tetragonal CuFeMnTe₄Tl₂ (P4₂22) | r2SCAN+rVV10 | maximal altermagnetic spin-splitting energy 0.22 eV | mean altermagnetic spin-splitting energy ⟨ΔE⟩ 0.034 eV | energy by which the lowest altermagnetic ordering is favored over its best non-AM competitor 1.9 meV per magnetic atom
orthorhombic Cl₂FFe (Fddd) | r2SCAN+U | maximal altermagnetic spin-splitting energy 0.19 eV | mean altermagnetic spin-splitting energy ⟨ΔE⟩ 0.028 eV | energy by which the lowest altermagnetic ordering is favored over its best non-AM competitor 4.1 meV per magnetic atom
orthorhombic NiSe₃Th (Pnma) | r2SCAN meta-GGA | maximal altermagnetic spin-splitting energy 0.21 eV | mean altermagnetic spin-splitting energy ⟨ΔE⟩ 0.028 eV | energy by which the lowest altermagnetic ordering is favored over its best non-AM competitor 24.4 meV per magnetic atom
monoclinic AsCoMnO₅ (C2/c) | r2SCAN meta-GGA | maximal altermagnetic spin-splitting energy 0.17 eV | mean altermagnetic spin-splitting energy ⟨ΔE⟩ 0.034 eV | energy by which the lowest altermagnetic ordering is favored over its best non-AM competitor 12.2 meV per magnetic atom
monoclinic AgCsF₆Fe (C2/c) | r2SCAN meta-GGA | maximal altermagnetic spin-splitting energy 0.19 eV | mean altermagnetic spin-splitting energy ⟨ΔE⟩ 0.039 eV
monoclinic Cu₃F₄H₂O₂ (P2₁/c) | r2SCAN meta-GGA | maximal altermagnetic spin-splitting energy 0.17 eV | mean altermagnetic spin-splitting energy ⟨ΔE⟩ 0.038 eV | energy by which the lowest altermagnetic ordering is favored over its best non-AM competitor 2.9 meV per magnetic atom
monoclinic FeNiO₅V (C2/c) | r2SCAN+U | maximal altermagnetic spin-splitting energy 0.35 eV | mean altermagnetic spin-splitting energy ⟨ΔE⟩ 0.076 eV | energy by which the lowest altermagnetic ordering is favored over its best non-AM competitor 22.4 meV per magnetic atom
monoclinic CoF₄Li (Cc) | r2SCAN meta-GGA | maximal altermagnetic spin-splitting energy 0.34 eV | mean altermagnetic spin-splitting energy ⟨ΔE⟩ 0.042 eV | energy by which the lowest altermagnetic ordering is favored over its best non-AM competitor 14.4 meV per magnetic atom
Fe2CrBr6 (Pnnm) | r2SCAN+U+rVV10 | maximal altermagnetic spin-splitting energy 0.25 eV | mean altermagnetic spin-splitting energy ⟨ΔE⟩ 0.096 eV | energy by which the lowest altermagnetic ordering is favored over its best non-AM competitor 1.7 meV per magnetic atom
LiCrCl2F (C2/c) | r2SCAN+U | maximal altermagnetic spin-splitting energy 0.15 eV | mean altermagnetic spin-splitting energy ⟨ΔE⟩ 0.022 eV | energy by which the lowest altermagnetic ordering is favored over its best non-AM competitor 0.0 meV per magnetic atom
double perovskite O₆OsSr₂Y | r2SCAN meta-GGA | maximal altermagnetic spin-splitting energy 0.05 eV | mean altermagnetic spin-splitting energy ⟨ΔE⟩ 0.010 eV | energy by which the lowest altermagnetic ordering is favored over its best non-AM competitor 0.7 meV per magnetic atom
orthorhombic Br₆Co₂Cr (Pnnm) | r2SCAN+U+rVV10 | maximal altermagnetic spin-splitting energy 0.03 eV | mean altermagnetic spin-splitting energy ⟨ΔE⟩ 0.008 eV | energy by which the lowest altermagnetic ordering is favored over its best non-AM competitor 1.6 meV per magnetic atom
rhodochrosite (manganese(II) carbonate) | r2SCAN+U | maximal altermagnetic spin-splitting energy 0.07 eV | mean altermagnetic spin-splitting energy ⟨ΔE⟩ 0.014 eV | energy by which the lowest altermagnetic ordering is favored over its best non-AM competitor 3.5 meV per magnetic atom
MoClF2 (P42/mnm) | r2SCAN+U | maximal altermagnetic spin-splitting energy 0.29 eV | mean altermagnetic spin-splitting energy ⟨ΔE⟩ 0.056 eV | energy by which the lowest altermagnetic ordering is favored over its best non-AM competitor 4.8 meV per magnetic atom
tetragonal AsCo₂FO₄ (I4₁/amd) | r2SCAN+U+rVV10 | maximal altermagnetic spin-splitting energy 0.41 eV | mean altermagnetic spin-splitting energy ⟨ΔE⟩ 0.052 eV | energy by which the lowest altermagnetic ordering is favored over its best non-AM competitor 0.5 meV per magnetic atom
orthorhombic Mn₂N₃Sb (Cmc2₁) | r2SCAN meta-GGA | maximal altermagnetic spin-splitting energy 0.36 eV | mean altermagnetic spin-splitting energy ⟨ΔE⟩ 0.046 eV | energy by which the lowest altermagnetic ordering is favored over its best non-AM competitor 3.9 meV per magnetic atom
Mn2Fe3F15 (C2) | r2SCAN+U | maximal altermagnetic spin-splitting energy 0.32 eV | mean altermagnetic spin-splitting energy ⟨ΔE⟩ 0.122 eV
CoTiO3 (R3c) | r2SCAN+U | maximal altermagnetic spin-splitting energy 0.18 eV | energy by which the lowest altermagnetic ordering is favored over its best non-AM competitor 3.7 meV per magnetic atom
monoclinic Br₆K₂Tc (P2₁/c) | r2SCAN+rVV10 | maximal altermagnetic spin-splitting energy 0.06 eV | mean altermagnetic spin-splitting energy ⟨ΔE⟩ 0.009 eV | energy by which the lowest altermagnetic ordering is favored over its best non-AM competitor 0.5 meV per magnetic atom
monoclinic MoO₆Sr₂V (P2₁/c) | r2SCAN+U | maximal altermagnetic spin-splitting energy 0.24 eV | mean altermagnetic spin-splitting energy ⟨ΔE⟩ 0.060 eV | energy by which the lowest altermagnetic ordering is favored over its best non-AM competitor 8.9 meV per magnetic atom
monoclinic CaFeO₅V (C2/c) | r2SCAN meta-GGA | maximal altermagnetic spin-splitting energy 0.20 eV | mean altermagnetic spin-splitting energy ⟨ΔE⟩ 0.041 eV | energy by which the lowest altermagnetic ordering is favored over its best non-AM competitor 2.3 meV per magnetic atom
orthorhombic CoMoO₆Te (P2₁2₁2) | r2SCAN+rVV10 | maximal altermagnetic spin-splitting energy 0.08 eV | mean altermagnetic spin-splitting energy ⟨ΔE⟩ 0.016 eV | energy by which the lowest altermagnetic ordering is favored over its best non-AM competitor 0.0 meV per magnetic atom
orthorhombic BrI₃Mn₄O₂ (Amm2) | r2SCAN meta-GGA | maximal altermagnetic spin-splitting energy 0.74 eV | mean altermagnetic spin-splitting energy ⟨ΔE⟩ 0.241 eV | energy by which the lowest altermagnetic ordering is favored over its best non-AM competitor 0.2 meV per magnetic atom
orthorhombic cobalt dichloride (Pnnm) | r2SCAN+rVV10 | maximal altermagnetic spin-splitting energy 0.46 eV | mean altermagnetic spin-splitting energy ⟨ΔE⟩ 0.054 eV | energy by which the lowest altermagnetic ordering is favored over its best non-AM competitor 5.3 meV per magnetic atom